DFT (r2SCAN) run on CaF11Nb2 [#72] finished: DOS(EF) = 0.084 per eV per atom
DFT (r2SCAN) run on Sr2Rh4Sn3 [Cmce] finished: interband ε2 at 0.5 eV = 73, interband ε2 at 0.75 eV = 58, interband ε2 at 1 eV = 43, interband ε2 at 1.25 eV = 29, interband ε2 at 1.5 eV = 23, interband ε2 at 2 eV = 16
r2SCAN+rVV10 run on Cd4MnS5 [#160] finished: conduction-band effective mass = 0.20 m0
DFT (r2SCAN) run on As2Ga2Sr [#194] finished: zz component of the Sr electric-field-gradient tensor in its principal axis system = -0.32 ×10²¹ V/m², EFG asymmetry parameter η at the Sr site = 0.00, magnitude of the Sr quadrupole coupling constant = 2.35 MHz, max. NQR freq. (Sr) = 0.392 MHz, zz component of the Ga electric-field-gradient tensor in its principal axis system = -6.48 ×10²¹ V/m², EFG asymmetry parameter η at the Ga site = 0.00
r2SCAN+U run on Co2Mn3Ti(PO4)6 [P1] finished: magnetic moment per atom = 0.08 μ_B/atom
DFT (r2SCAN) run on Pt8GaSi2 [C2/m] finished: resistivity–mean free path product along the worst axis = 10.8 ×10⁻¹⁶ Ω m²
DFT (r2SCAN) run on Hf3Ir3Nb2 [#193] (remark: metallic, and in good metals electrons carry most of the heat) finished: B/G ratio = 2.57, longitudinal speed of sound = 4.57 km/s, vt = 2.31 km/s, Debye-averaged speed of sound = 2.59 km/s, Debye temperature = 294 K, κL,min = 0.74 W/m-K
DFT (r2SCAN) run on CoIrRu [#44] finished: magnetisation μ0M = 0.42 T, spin polarisation P(EF) = -22 %
r2SCAN+U+rVV10 run on CoPt(NH3)4(C2O4)2·4H2O [I222] finished: NN H–O separation = 0.98 Å, NN N–H separation = 1.02 Å, NN C–O separation = 1.24 Å, NN Co–O separation = 2.01 Å, NN N–Pt separation = 2.05 Å
DFT (r2SCAN) run on strontium yttrium tantalate [#87] finished: electron effective mass in the ab plane = 1.2 m0, electron m* (∥ c) = 0.56 m0
hybrid DFT (HSE06) run on cesium hexachlorotitanate(III) [#15] finished: calculated smallest direct band-gap energy Eg,dir = 2.84 eV
r2SCAN+SOC run on H8MnRb3 [#186] finished: MCA constant = -0.055 MJ/m³, magnetic anisotropy energy (MAE) = -0.065 meV per magnetic atom, spin-only saturation magnetization μ₀M_s = 0.12 T
DFT (r2SCAN) run on Sc2ZrAs [Cmcm] finished: largest sphere-integrated spin magnetic moment = 0.28 μ_B
r2SCAN+U+rVV10 run on Cl3FeNa [#11] finished: Néel temperature TN = 11 K, T_MFA = 27 K, paramagnetic Curie–Weiss temperature = 23 K, magnon bandwidth = 5.6 meV, largest spin-wave velocity = 0.43 km/s, spin-wave velocity along the slowest direction = 0.07 km/s
r2SCAN+rVV10 run on C16H15N3O [#4] finished: zz component of the O electric-field-gradient tensor in its principal axis system = -17.6 ×10²¹ V/m², EFG asymmetry parameter η at the O site = 0.26, magnitude of the O quadrupole coupling constant = 10.9 MHz, max. NQR freq. (O) = 3.23 MHz
r2SCAN+rVV10 run on BiGaS5Sr2 [#36] finished: density-of-states mass of conduction electrons = 0.41 m0, conduction band effective density of states Nc at room temperature = 6.7e+18 cm⁻³, energy separation to the next conduction band = 0.46 eV, mh = 0.98 m0, valence band DOS mass = 1.5 m0, effective density of states at the valence band edge at room temperature = 4.7e+19 cm⁻³